Calculated properties

formula; space group; case; theory; remark; result
rhombohedral YRh(BO3)2; R-3; temperature: 300, mass of: Rh, mass: 27.0; Boltzmann equation in r2SCAN, with Rh's mass set to 27; -; "wave-like tunneling fraction of the lattice thermal conductivity at 300 K from the Boltzmann transport equation in r2SCAN with the mass of one element altered 2.52 %; 4-phonon to total scattering rate ratio τ_4ph⁻¹/τ_tot⁻¹ for heat-carrying modes with one element's mass rescaled (phonon BTE, r2SCAN, 300 K) 3.6 %; mean free path above which phonons carry half of the heat at 300 K (Boltzmann transport equation, r²SCAN, altered mass for one element) 54.3 nm; κph,a (300 K, r2SCAN BTE, modified mass for one atomic species) 13.94 W/(m·K); κl,b (300 K, BTE, r2SCAN, mass substitution on one element) 13.94 W/(m·K); κph ∥ c (300 K, phonon BTE, DFT-r2SCAN, modified mass for one element) 10.80 W/(m·K)"
monoclinic KNa3InGa3BiSb15; Pm; (10-3) surface plane; r2SCAN+rVV10; may be polar; surface energy γ 0.5 J m⁻²
hexagonal Mg4HgSiB4; P-6m2; -; r2SCAN; -; bulk modulus B0 100 GPa
hexagonal lanthanum titanium oxide La2Ti4O11; P6_3; -; r2SCAN; -; formation energy -3.5 eV atom⁻¹